Simulation summary

Ge–Si oxidation by H2O2(aq) in SiGe modeled as the Ge(SiH3)2F-SiH3 cluster (multistep oxidation in 1 M etchant with 3 extra explicit solvent waters) was studied in r2SCAN-D4/SMD//B3LYP-D4 (remark: this method missed its lab check; the change with temperature is unreliable; ωB97M-V's barriers for Ge and SiGe are far above those from measured etch rates), where its log10 of the Eyring rate constant per bond (s⁻¹) at 80 °C and 1 M etchant equals 0.2.

the Si–N bond-breaking reaction between H3PO4 and Si(OH)3-NHSiH3 (silicon nitride in the cluster approximation) under aqueous conditions (3 additional explicit H₂O, etchant at 1 mol L⁻¹, associative reaction path) was studied in LC-ωPBE-D3(BJ)/SMD//B3LYP-D4 (remark: this method missed its lab check; the change with temperature is unreliable; ωB97M-V's Si-N barriers are far below those from measured etch rates), where its log10 of the Eyring rate constant per bond (s⁻¹) at 80 °C and 1 M etchant equals 4.5 and its log10 of the Eyring rate constant per bond (s⁻¹) at 160 °C and 1 M etchant equals 3.9.

Si-O bond cleavage in Si(OH)3-OH by HF in aqueous solution (no further explicit waters, etchant at 1 mol/L, associative path) was studied in PBE0-D3(BJ)/SMD//B3LYP-D4 (remark: this method missed its lab check; the change with temperature is unreliable), where its log10 of the Eyring rate constant per bond (s⁻¹) at 80 °C and 1 M etchant equals -2.3.

silicon–hydrogen bond cleavage by the HF2⁻ ion in water for silicon modeled as a SiH(SiH3)2-H cluster (3 additional explicit H₂O, etchant at 1 mol L⁻¹, associative reaction path) was studied in PBE0-D3(BJ)/SMD//B3LYP-D4 (remark: this method missed its lab check; the change with temperature is unreliable), where its log10 of the Eyring rate constant per bond (s⁻¹) at 80 °C and 1 M etchant equals 0.1.

Within ωB97M-V/C-PCM//B3LYP-D4, aqueous-phase H2O2 oxidation of the Si-H bond in SiF3-H (multistep oxidation in 1 M etchant with 3 extra explicit solvent waters) (remark: this method missed its lab check; the change with temperature is unreliable) is found to have a log10 of the Eyring rate constant per bond (s⁻¹) at 80 °C and 1 M etchant of -0.4.

the aqueous cleavage of the Si-N bond of Si(OH)3-N(SiH3)2 (a cluster model of silicon nitride) by H2PO4⁻ (3 further explicit waters, etchant at 1 mol/L, associative path) was studied in r2SCAN-D4/SMD//B3LYP-D4 (remark: this method missed its lab check; the change with temperature is unreliable; ωB97M-V's Si-N barriers are far below those from measured etch rates), where its log10 of the Eyring rate constant per bond (s⁻¹) at 80 °C and 1 M etchant equals 2.7 and its log10 of the Eyring rate constant per bond (s⁻¹) at 160 °C and 1 M etchant equals 2.6.

Within LC-ωPBE-D3(BJ)/SMD//B3LYP-D4, the reaction in water of the OH⁻ anion with the silicon nitride model compound Si(NH2)F2-NH2 to break the Si–N bond (3 additional explicit H₂O, etchant at 1 mol L⁻¹, associative reaction path) (remark: this method missed its lab check; the change with temperature is unreliable; ωB97M-V's Si-N barriers are far below those from measured etch rates) is found to have a log10 of the Eyring rate constant per bond (s⁻¹) at 80 °C and 1 M etchant of 4.2.

Within LC-ωPBE-D3(BJ)/SMD//B3LYP-D4, Si–Cl bond cleavage in SiCl(OH)2-Cl by F⁻ in aqueous solution (3 additional explicit H₂O, etchant at 1 mol L⁻¹, associative reaction path) (remark: this method missed its lab check; the change with temperature is unreliable) is found to have a log10 of the Eyring rate constant per bond (s⁻¹) at 80 °C and 1 M etchant of 5.4.